ordered BaZn2Ge0.5Si1.5 in P-4m2, no. 115 was studied in r2SCAN meta-GGA, where its principal component of the electric field gradient at the barium site equals 3.99 ×10²¹ V/m², its η of the EFG at Ba equals 0.10, its absolute value of eQV_zz/h at the barium nucleus equals 22.8 MHz, its highest NQR transition frequency for Ba equals 11.4 MHz, its principal component of the electric field gradient at the germanium site equals -16.0 ×10²¹ V/m² and its η of the EFG at Ge equals 0.00. Ag5Au4Zn2 in P2/m, no. 10 was studied in r2SCAN meta-GGA, where its ε2^inter(0.5 eV) equals 119, its ε2^inter(0.75 eV) equals 58, its ε2^inter(1 eV) equals 35, its ε2^inter(1.25 eV) equals 21, its ε2^inter(1.5 eV) equals 14 and its ε2^inter(2 eV) equals 8.3. Within r2SCAN meta-GGA, Al2NNiTa3 in Fd-3m, no. 227 is found to have an ε2^inter(3 eV) of 15 and an ε2^inter(5 eV) of 9.6. Ba2Sn3Zn in Fmmm, no. 69 was studied in r2SCAN meta-GGA, where its 450 nm reflectance equals 41 %, its 550 nm reflectance equals 46 %, its 633 nm reflectance equals 46 % and its 650 nm reflectance equals 46 %. Within r²SCAN+U, O7Ti6 in P-1, no. 2 is found to have a d ln M/d ln V of 3.58 and a bulk modulus of 171 GPa. Within r2SCAN meta-GGA, HgO5PTl in C2/c, no. 15 is found to have a heat of formation of -1.4 eV/atom. Within r²SCAN+rVV10, La2YP3 in I4/mmm is found to have an ωp of 0.65 eV, an rms band velocity at the Fermi level of 3.36 ×10⁵ m/s, a bulk resistivity × electron mean free path of 428 ×10⁻¹⁶ Ω m², a lowest plasma frequency ωp of 0.64 eV, a largest principal plasma frequency of 0.66 eV and a ρλ product along the best axis of 406 ×10⁻¹⁶ Ω m². GaIr4Zn3 in I4/mmm, no. 139 was studied in r2SCAN meta-GGA, where its ε2^inter(0.5 eV) equals 35, its ε2^inter(0.75 eV) equals 17, its ε2^inter(1 eV) equals 8.4, its ε2^inter(1.25 eV) equals 4.8, its ε2^inter(1.5 eV) equals 4.0 and its ε2^inter(2 eV) equals 7.4. C5H6OS2 in Pna2_1, no. 33 was studied in r²SCAN+rVV10, where its electron effective mass me* along the a direction equals 4.8 m₀, its electron effective mass along the c axis equals 6.0 m₀ and its conduction-band effective mass along b equals 22 m₀. Within r2SCAN meta-GGA, CaMgSr in Pnma, no. 62 is found to have a DOS(EF) of 1.15 per eV per atom. HfPu2Rb2Se6 in C2/m, no. 12 was studied in r²SCAN+rVV10, where its magnitude of ms(Pu) with SOC equals 4.64 μ_B and its net spin moment μS from a spin-orbit calculation equals 9.72 μB per formula unit. Within r²SCAN+rVV10, C17H15BrO in P2_1, no. 4 is found to have a principal component of the electric field gradient at the oxygen site of -16.1 ×10²¹ V/m², a η of the EFG at O of 0.89, an absolute value of eQV_zz/h at the oxygen nucleus of 9.94 MHz, a highest NQR transition frequency for O of 2.68 MHz, a principal component of the electric field gradient at the bromine site of 73.6 ×10²¹ V/m² and a η of the EFG at Br of 0.08. Within r2SCAN meta-GGA, Gd3CmZr4O14 in R-3m, no. 166 is found to have a valence band effective density of states Nv at room temperature of 8.1e+20 cm⁻³, a VB1–VB2 splitting in the spin channel of the VBM of 0.38 eV and an absolute VBM↑–VBM↓ separation of 0.71 eV. MoN4Sc3 in P2/c, no. 13 was studied in r2SCAN meta-GGA, where its nearest-neighbour Mo–N distance equals 2.17 Å and its nearest-neighbour Sc–N distance equals 2.20 Å. Within r2SCAN meta-GGA, AsCoTa2 in Amm2, no. 38 is found to have an average volume per atom of 15 Å³ per atom. Ga2Ti7 in P-3m1, no. 164 was studied in r2SCAN meta-GGA, where its average atomic basin volume of titanium from Bader analysis equals 14.7 Å^3 and its average atomic basin volume of gallium from Bader analysis equals 22.7 Å^3. Within r2SCAN meta-GGA, Sc2MgCrC in P4/mmm is found to have an ε2^inter(0.5 eV) of 11, an ε2^inter(0.75 eV) of 27, an ε2^inter(1 eV) of 24, an ε2^inter(1.25 eV) of 23, an ε2^inter(1.5 eV) of 18 and an ε2^inter(2 eV) of 18. Within r²SCAN+U shifted to the HSE06 gap, Sr3Fe3NbSi2O14 in P321 is found to have a long-wavelength index of refraction of 1.88, an electronic dielectric constant of 3.52, an index of refraction at 589 nm of 1.92, a birefringence Δn at long wavelengths of 0.063, a Δn(589 nm) of 0.072 and an Abbe number of 27. Na3Tl3CoO8 in R-3m was studied in r2SCAN meta-GGA, where its energy separation between the spin-up and spin-down valence band maxima equals 0.24 eV and its opposite-spin conduction band edge above the CBM equals 0.73 eV. BiIn4 in Cmce, no. 64 was studied in r²SCAN+rVV10, where its average atomic basin volume of indium from Bader analysis equals 27.3 Å^3 and its average atomic basin volume of bismuth from Bader analysis equals 34.9 Å^3. CuGaPdSr in R3m, no. 160 was studied in r2SCAN meta-GGA, where its unscreened Drude plasma energy equals 6.11 eV, its smallest principal Drude plasma energy ħω_p equals 2.99 eV, its ħω of the lowest plasmon equals 11.34 eV, its plasmonic figure of merit −ε′/ε″ at 633 nm equals 1.6, its solar energy absorption of an opaque layer equals 32 % and its T_vis of a 10 nm film equals 58 %. BaCaIn2Sn2 in P-3m1 was studied in r2SCAN meta-GGA, where its average volume per atom equals 32 Å³ per atom. Within r²SCAN+rVV10, C6H10N2Na2O10S2Zn in P2_1/c, no. 14 is found to have a shear elastic modulus of 14.5 GPa, a Young's modulus of elasticity of 37.3 GPa, a Poisson's ratio ν of 0.29, a ρ_calc of 2.22 g cm⁻³, a bulk modulus of 27.8 GPa and a universal anisotropy index A^U of 0.79. Within r2SCAN meta-GGA, InOTi3 in Cmcm, no. 63 is found to have a nearest-neighbour Ti–O distance of 2.05 Å and a nearest-neighbour Ti–In distance of 2.78 Å.